r²SCAN+D4 predicts that Mg2ZnO3 (space group P-3m1) (-1.6% uniaxial strain along [0001]) (remark: without LO-TO splitting) has a highest-frequency Γ mode without LO–TO splitting of 645 cm⁻¹.

DFT-PBEsol gives Co3PdB2 (space group Fmm2) (-3% uniaxial strain along [001]) a distance from cobalt to the furthest atom in its first coordination sphere of 2.803 Å and an avg. transverse strain εT of 1.197 %.

AM05 gives HgTiO3 (space group R-3c) an electron effective mass m* of 0.42 m0.

DFT-PBEsol gives CdAg2Sn intermetallic (space group Fm-3m, no. 225) a DOS within ~0.2 eV of EF of 0.311 states/eV per atom and an average Fermi velocity of 10.94 10⁵ m/s.

DFT-r2SCAN gives ZrTi3O8 (space group P1) (remark: doubtful) an electron effective mass m* of 4.08 m0.

DFT-PBE predicts that L12 Cu3Pd (space group Pm-3m) has a DOS within ~0.2 eV of EF of 0.364 states/eV per atom.

revPBE gives ordered Ta0.5Nb0.5N (space group Pmm2, no. 25) (+2% biaxial strain in the (010) plane) (remark: doubtful) a DOS within ~0.2 eV of EF of 0.051 states/eV per atom.

DFT-r2SCAN gives Be5Sc intermetallic (space group P6/mmm, no. 191) (-0.5% biaxial strain in the (0001) plane) a DOS within ~0.2 eV of EF of 0.259 states/eV per atom, an E(ε) − E(0) of 0.508 meV per atom and a mean in-plane stress (negative in compression) of -1.373 GPa.

DFT-PBEsol predicts that YPaO4 (yttrium protactinium oxide) (space group I4_1/amd, no. 141) (+4.5% biaxial strain in the (001) plane, other dimensions held) (remark: without LO-TO splitting) has a highest-frequency Γ mode without LO–TO splitting of 603 cm⁻¹.

In experiments on FePd3 (Pm-3m), the ordered moment is 3 μB (Cu3Au (L1_2) type, ordered, for Fe, extrapolated to 0 K, neutron diffraction and magnetization). DFT-PBEsol gives L12 FePd3 (space group Pm-3m, no. 221) a DOS within ~0.2 eV of EF of 0.945 states/eV per atom, an average Fermi velocity of 2.936 10⁵ m/s, a spin polarization around the Fermi energy of -47.71 % and a highest spin moment of any atom of 3.248 μ_B.

PET-MAD-S 1.6 (machine-learned potential) predicts that ordered Hf0.125Ti0.875Si (space group Pm, no. 6) has a K0 of 138 GPa.

DFT-PBE predicts that TiMo (space group Cmmm) (at 8 GPa) has a volume per atom of 15 A^3/atom.